| Crystal | Space group | System | Method | Remark | Result |
|---|---|---|---|---|---|
| MoSTe | - | Bi at the Te position in a sheet, 1 out of 12 | DFT-r2SCAN | doubtful | electron work function 5.84 eV |
| K2WBr5Cl | I4mm | - | PET-OMat-S (machine-learned potential) | - | volume per atom 32.8 Å³ per atom |
| (11-20) hexagonal Sc$_2$V surface | P-6m2, No. 187 | 4.7 Å slab | PET-OMat-S (machine-learned potential) | - | surface formation energy 1.09 J/m² |
| (100) orthorhombic TiGeO$_4$ surface | Cmmm, No. 65 | 9.6 Å slab | DFT-r2SCAN | - | E$_{vac}$ − E$_{CBM}$ 6.34 eV |